Within rev-vdW-DF2, adsorbed SiHCl3 on Si-terminated Mo3Si(110) carrying 8.9 pre-adsorbed C per nm² (supercell area of 1.35 nm²) (remark: the surface itself rearranges; may include a further rebuilding of the surface) is found to have a longest Cl–Si bond in the adsorbed species of 2.05 Å and a d_Si–H of the adsorbed species of 1.49 Å.
Within rev-vdW-DF2, SiHCl3 on Si-terminated NbSi2(10-12) with 7.8 preadsorbed CH3 per nm² (supercell area of 1.53 nm²) (remark: the surface itself rearranges; may include a further rebuilding of the surface) is found to have a longest Cl–Si bond in the adsorbed species of 2.05 Å and a d_Si–H of the adsorbed species of 1.48 Å.
Within rev-vdW-DF2, Si2Cl6 on the Si-terminated CoSi2(111) surface bearing 1.3 N,N′-diisopropylacetamidinate ligands per nm² (1.49 nm² cell, iPr-amd: N,N'-diisopropylacetamidinate) is found to have a longest Cl–Si bond in the adsorbed species of 2.06 Å and a Si–Si bond length in the adsorbate of 2.35 Å.
adsorbed SiCl4 on Si-terminated NiSi2(111) carrying 5.2 pre-adsorbed Cl per nm² (supercell area of 1.15 nm²) was studied in rev-vdW-DF2, where its longest Cl–Si bond in the adsorbed species equals 2.04 Å.